formula & symmetry & system & theory & remark & step dipole moment per period (positive if it lowers the work function) [D] \\
\hline
elemental rhodium (Rh) & No. 225 & [11̄2]-oriented step edge on the (110) face, no reconstruction, monolayer-high, from the (7 5 1̄) vicinal surface with 6.5 Å wide terraces & LDA on rescaled PBEsol geometries & rough, as it depends on the slab's thickness; such dipoles came out smaller than the few measured ones & -0.017 \\
cobalt metal (Co) & No. 225 & close-packed ledge of type A, with a fourfold microfacet, on (111)-oriented surfaces, no reconstruction, monolayer-high, from the (223) vicinal surface with 9.9 Å wide terraces & r²SCAN+rVV10 on rescaled PBEsol geometries & such dipoles came out smaller than the few measured ones & 0.212 \\
nickel (Ni) & No. 225 & [011]-oriented step edge on the (100) face, no reconstruction, monolayer-high, from the (3 1̄ 1) vicinal surface with 3.7 Å wide terraces & RPBE on rescaled PBEsol geometries & such dipoles came out smaller than the few measured ones & 0.065 \\